Calculated properties

Crystal	Space group	Case	Method	Remark	Result
Al2 La1 Pt1 Rh1	P4/nmm	neutral vacancy on the Pt sublattice, 30-atom cell, from the pure elements	MS-B86bl	doubtful: it includes the strain energy of another functional's geometry	E_f 3.40 eV
As2 Mn1 Sc6	P-62m	(10-10) surface, 12.5 Å film	DFT (LDA)	doubtful: it includes the strain energy of another functional's geometry	surface formation energy 1.25 J/m^2
CaAuZn2	Cmcm	-	DFT (LDA)	-	calculated band gap 0.00 eV
B1 Ga1 In1 Sb3	Imm2	(100) surface, 4.1 Å film	DFT-HSE06	-	electron affinity (EA) 3.77 eV
As1 Ga4 In4 P7	P1	neutral vacancy on the P sublattice (site 3 of 7), 32-atom cell, from the pure elements	AM05	doubtful: it includes the strain energy of another functional's geometry	E_f 1.93 eV
HfFe5	F-43m	Cu substituting for Fe (16-fold site), 1 in 20	PET-OMat-S (machine-learned potential)	-	substitution energy E_sub 0.19 eV
Co3NiAs3S5	R3	Cr substituting for Co, 1 in 6	DFT (LDA)	doubtful: it includes the strain energy of another functional's geometry	substitution energy E_sub 0.06 eV
Al2 Co3 Cu1	P3m1	(11-20) surface, 6.5 Å film	DFT-PBEsol	-	magnetic moment 0.63 μB per atom